[MEAM (force field)] Cr1 Ni5 (space group P4/mmm, no. 123): lowest ω_opt(Γ) (< 0 if imaginary) = 106.5 cm-1
[MACE-MPA-0 (machine-learned potential)] C4 Si3 Ti1 (space group Amm2, no. 38): lowest ω_opt(Γ) (< 0 if imaginary) = 132.6 cm-1
[PBEsol] Y2TeS (space group R-3m): lowest ω_opt(Γ) (< 0 if imaginary) = 125.8 cm-1
[PET-OMat-S (machine-learned potential)] Ge3 Mo1 Ru4 (space group I4/mmm, no. 139): lowest ω_opt(Γ) (< 0 if imaginary) = 98.35 cm-1